Calculated properties

Formula, Symmetry, Case, Functional, Result, lab value
monoclinic Cs2InNbSe4, "C2, no. 5", -, r²SCAN+rVV10, density 4.28 g/cm³; energy above competing phases 141 meV/atom; cohesive energy 3.79 eV/atom, -
orthorhombic Cs2CrI3Br, "Pmn2_1, no. 31", -, r²SCAN+U, density 3.61 g/cm³; energy above competing phases 32 meV/atom, -
cubic LiCoSb, "F-43m, no. 216", ISPIN = 1, r²SCAN, density 6.26 g/cm³; cohesive energy 2.99 eV/atom; states at Fermi level 0.86 per eV per atom, -
orthorhombic Li2CoCl4, "Cmmm, no. 65", -, PBE, density 2.62 g/cm³; energy above competing phases 19 meV/atom; cohesive energy 3.31 eV/atom, -
triclinic ReF4, "P-1, no. 2", -, r²SCAN, density 5.90 g/cm³; cohesive energy 4.43 eV/atom, ReF4 (phase not stated): density = 7.49 g/cm³
tetragonal Nb9Se, "P4/mmm, no. 123", -, r²SCAN+rVV10, density 8.57 g/cm³; energy above competing phases 97 meV/atom; cohesive energy 6.46 eV/atom; states at Fermi level 1.05 per eV per atom, -
AgSeO3, Pnma, -, r²SCAN, density 5.65 g/cm³; energy above competing phases 34 meV/atom; cohesive energy 3.34 eV/atom, -
hexagonal ZrIrP, "P6_3mc, no. 186", -, r²SCAN, density 10.34 g/cm³; energy above competing phases 122 meV/atom; cohesive energy 6.54 eV/atom; states at Fermi level 0.41 per eV per atom, -
K3RhF6, Fm-3m, -, r²SCAN, density 3.23 g/cm³; cohesive energy 3.92 eV/atom, -
triclinic FeTiF6, "P-1, no. 2", -, r²SCAN+U, density 3.36 g/cm³; energy above competing phases -50 meV/atom, -
A-type Pm2O3, -, -, r²SCAN, density 7.48 g/cm³; energy above competing phases 12 meV/atom, density = 7.53 g/cm³ (hexagonal)
tetragonal RbMn2CuAs2, "P4/nmm, no. 129", -, r²SCAN+rVV10, density 5.40 g/cm³; energy above competing phases 73 meV/atom; cohesive energy 3.42 eV/atom, -